Task: estimate the MACE-MPA-0 (machine-learned potential) result for CdSnSe$_{2}$ [P3m1].
Answer: volume 33.6 Å³ per atom

Task: estimate the GGA-PBEsol result for Cr$_{3}$NbC$_{4}$ [Pm$\bar{3}$m] ((001) plane strained biaxially by -2%).
Answer: magnetic moment 0.29 μB per atom

Q: What does r2SCAN0 give for B$_{5}$AlN$_{4}$As$_{2}$ [R3]?
A: The onset of strong absorption (10 per μm) is 4.776 eV, the reflectance at 589 nm is 18.55 %, the refractive index at 589 nm is 2.513, the extinction coefficient at 589 nm is 0.000, the refractive index at 193 nm is 2.974 and the extinction coefficient at 193 nm is 0.917.

Task: estimate the MACE-MPA-0 (machine-learned potential) result for OsCrNb$_{4}$B$_{4}$ [P4/m].
Answer: shear modulus (Hill average) 164.8 GPa, Young's modulus (Hill average) 420.8 GPa, elastic constant C11 513.9 GPa, elastic constant C12 196.2 GPa, elastic constant C13 233.8 GPa and elastic constant C33 473.1 GPa

Task: estimate the GGA-PBEsol result for Co3PdNi2 [P3m1].
Answer: density 9.867 g/cm³, mean distance to the nearest neighbour 2.440 Å, lattice constant a 2.525 Å, lattice constant c 12.21 Å and mean distance from the Pd site to its 12 nearest neighbours 2.580 Å

Task: estimate the vdW-DF3-opt2 result for Ba$_{2}$SeH$_{2}$ [I4/mmm].
Answer: electron effective mass 0.45 electron masses

Task: estimate the DFT-LDA result for IrKS$_{2}$ [R$\bar{3}$m] (remark: without LO-TO splitting).
Answer: highest zone-center phonon 351 cm⁻¹

Task: estimate the r2SCAN+D3(BJ) result for C$_{10}$H$_{6}$Te$_{2}$ [P$\bar{1}$] ((001) plane strained biaxially by -1.2%).
Answer: computed band gap 2.03 eV

Q: What does DFT-LDA give for bromoform (CHBr$_{3}$) [P6$_{3}$] (pressure: 8 GPa)?
A: The volume is 16.2 Å³ per atom.

Q: What does HSE give for SnSi$_{9}$C$_{2}$ [P3m1] (remark: doubtful: it includes the strain energy of another functional's geometry)?
A: The formation energy is 0.71 eV per atom.

Task: estimate the revTPSS result for Al$_{4}$CoFeO$_{8}$ [F$\bar{4}$3m] (remark: not the ground state).
Answer: computed band gap 0.00 eV

Q: What does HSE12s give for Ni [R$\bar{3}$m]?
A: The magnetic moment is 1.01 μB per atom.
In the lab, Ni (fcc, Fm-3m) shows a saturation moment per atom of 0.6 μB.

Q: What does TASK give for V$_{2}$Mo$_{2}$STe$_{7}$ [P3m1] (+1% uniaxial deformation along [0001], cell otherwise fixed)?
A: The magnetic moment is 0.18 μB per atom.

Q: What does SOGGA11 give for Al$_{6}$AgNiRh$_{4}$ [C2/m]?
A: The volume is 13.9 Å³ per atom.

Q: What does EV93 give for Fe2NiB2 [P4/mbm]?
A: The density of states within about 0.2 eV of the Fermi level is 0.671 states/eV per atom, the spin polarisation near the Fermi level is -21.70 % and the largest spin moment on one atom is 1.841 μB.

Task: estimate the HSE06+D3 result for C$_{16}$H$_{4}$F$_{6}$P$_{2}$O$_{2}$ [P$\bar{1}$].
Answer: computed smallest direct gap 2.339 eV

Task: estimate the DFT-LDA result for Ga$_{3}$Cu$_{4}$MgCa$_{2}$ [P$\bar{4}$m2].
Answer: computed band gap 0.00 eV

Q: What does rVV10 give for SiCl$_{2}$F$_{3}$I [Cmce] (remark: without LO-TO splitting)?
A: The highest zone-center phonon is 958 cm⁻¹.

Task: estimate the r²SCAN result for Hg$_{2}$CdMgSe$_{4}$ [P$\bar{1}$] ((010) plane strained biaxially by +2.4%).
Answer: hole mass (harmonic mean over directions) 0.751 m_e, energy relative to the unstrained cell 3.145 meV/atom and mean in-plane stress, positive in tension 0.816 GPa

Q: What does rVV10 give for Ni$_{2}$Se$_{3}$ [R$\bar{3}$m]?
A: The formation energy is -0.19 eV per atom.

Task: estimate the MEAM (force field) result for Pt$_{3}$Mo [Pm$\bar{3}$m] ((001) plane strained biaxially by +0.75%).
Answer: energy relative to the unstrained cell 1.003 meV/atom and mean in-plane stress, positive in tension 1.408 GPa

Task: estimate the GGA-PBEsol result for Ga$_{3}$Pd$_{2}$RhY$_{3}$ [P$\bar{6}$2m].
Answer: volume 18.9 Å³ per atom

Task: estimate the r²SCAN result for SnHf$_{3}$Cd$_{4}$O$_{12}$ [P$\bar{1}$] (-1.5% [001] uniaxial strain).
Answer: onset of strong absorption (10 per μm) 4.282 eV, reflectance at 589 nm 13.57 %, refractive index at 589 nm 2.166, extinction coefficient at 589 nm 0.000, refractive index at 193 nm 2.595 and extinction coefficient at 193 nm 0.982

Task: estimate the GGA-PBEsol result for PbCdSeTe [P4/nmm] (pressure: 3 GPa).
Answer: volume 26.9 Å³ per atom

Task: estimate the DFT-LDA result for Fe$_{2}$Sr$_{2}$OSe$_{2}$F$_{2}$ [I4/mmm] (NM calculation).
Answer: computed band gap 0.00 eV

Task: estimate the SevenNet-0 (machine-learned potential) result for Ti$_{2}$Zr$_{2}$HfO$_{10}$ [R3m] (pressure: 5 GPa).
Answer: volume 10.3 Å³ per atom

Q: What does DFT-LDA give for Cu$_{2}$SiTe$_{3}$ [Cm] (Imm2 ordering)?
A: The computed band gap is 0.00 eV.

Task: estimate the LDA+SOC result for MnCu2Ga [P4/mmm] (remark: not the ground state).
Answer: density of states within about 0.2 eV of the Fermi level 0.716 states/eV per atom, largest spin moment on one atom 2.706 μB and largest orbital moment on one atom, in size 0.022 μB

Q: What does MACE-MPA-0 (machine-learned potential) give for Zr$_{4}$ZnC$_{2}$Bi [P$\bar{6}$m2]?
A: The shear modulus (Hill average) is 55.63 GPa, the Young's modulus (Hill average) is 142.4 GPa, the elastic constant C11 is 209.7 GPa, the elastic constant C12 is 88.95 GPa, the elastic constant C13 is 61.35 GPa and the elastic constant C33 is 148.6 GPa.

Task: estimate the r2SCAN+rVV10 result for Ge$_{2}$Te$_{3}$ [Pnma].
Answer: formation energy 0.00 eV per atom

Q: What does rVV10 give for C6H14AgN4O12 [P-1, No. 2] (under biaxial strain of +1% in the (001) plane)?
A: The computed band gap is 0.00 eV.

Task: estimate the GGA-PBEsol result for Fe8 Ni1 Ru1 [P3m1, No. 156].
Answer: magnetic moment 0.07 μB per atom